Calculated properties

Rb2Cd2SbBi (space group P4mm) / PBEsol / Voigt–Reuss–Hill shear modulus 11.05 GPa / E_VRH 28.21 GPa / single-crystal elastic constant C11 44.53 GPa / single-crystal elastic constant C12 11.32 GPa / single-crystal elastic constant C13 12.94 GPa / single-crystal elastic constant C33 28.78 GPa
TaMoPt4 (space group Pmmm) / MACE-MPA-0 (machine-learned potential) / Voigt–Reuss–Hill shear modulus 114.7 GPa / E_VRH 300.6 GPa / Poisson's ratio from the Hill-averaged bulk and shear moduli 0.311 / isotropic aggregate V_P 4.752 km s⁻¹ / polycrystalline shear wave velocity 2.490 km s⁻¹ / elastic-constant Debye temperature T_D 330.3 K
ordered NbGa0.75Al0.25 (space group Pmm2, #25) / PET-OMat-S (machine-learned potential) / Voigt–Reuss–Hill shear modulus 68.24 GPa / E_VRH 176.9 GPa / Poisson's ratio from the Hill-averaged bulk and shear moduli 0.296 / isotropic aggregate V_P 5.612 km s⁻¹ / polycrystalline shear wave velocity 3.019 km s⁻¹ / elastic-constant Debye temperature T_D 391.4 K
LaCu2Ga2 (space group P4/nmm, #129), on the lattice of SrCu2Ga2 / MACE-MPA-0 (machine-learned potential) / Voigt–Reuss–Hill shear modulus 28.90 GPa / E_VRH 75.33 GPa / single-crystal elastic constant C11 108.5 GPa / single-crystal elastic constant C12 25.06 GPa / single-crystal elastic constant C13 54.75 GPa / single-crystal elastic constant C33 89.98 GPa
Ti6Y2N (space group P-3m1, #164) / PBEsol / Voigt–Reuss–Hill shear modulus 32.45 GPa / E_VRH 86.13 GPa / single-crystal elastic constant C11 108.9 GPa / single-crystal elastic constant C12 74.97 GPa / single-crystal elastic constant C13 50.81 GPa / single-crystal elastic constant C33 182.3 GPa
C7H5As (space group Pc, #7) / r2SCAN+D3(BJ) / Voigt–Reuss–Hill shear modulus 3.17 GPa / E_VRH 8.34 GPa / Poisson's ratio from the Hill-averaged bulk and shear moduli 0.315
MgMoN2 (space group P-6m2, #187) / PET-OMAD-S (machine-learned potential) / Voigt–Reuss–Hill shear modulus 96.32 GPa / E_VRH 252.5 GPa / highest Gamma-point phonon wavenumber of the calculated cell 755.2 cm-1 / energy relative to the ordered P63/mmc structure 466.7 meV per atom / Poisson's ratio from the Hill-averaged bulk and shear moduli 0.311 / isotropic aggregate V_P 7.509 km s⁻¹
Nb2CoAl3 (space group R-3m, #166) / SevenNet-l3i5 (machine-learned potential) / Voigt–Reuss–Hill shear modulus 78.86 GPa / E_VRH 203.5 GPa / single-crystal elastic constant C11 249.7 GPa / single-crystal elastic constant C12 109.2 GPa / single-crystal elastic constant C13 106.0 GPa / single-crystal elastic constant C33 323.8 GPa